Simulation summary

Formula & Symmetry & Theory & Remark & Alloy formation enthalpy from the P63/mmc parent compounds Hf$_3$In and Hf$_3$Pb [meV per atom] \\
\hline
hexagonal Hf$_6$InPb & P-6m2, hexagonal & WC & doubtful: it includes the strain energy of another functional's geometry & -4.054 \\